Formula & Symmetry & Method & Remark & Excess enthalpy over a mechanical mixture of F-43m InP and F-43m InSb [meV atom⁻¹] \\
\hline
tetragonal In$_2$SbP & P-4m2 & DFT-HSE06 & doubtful: it includes the strain energy of another functional's geometry & 54.06 \\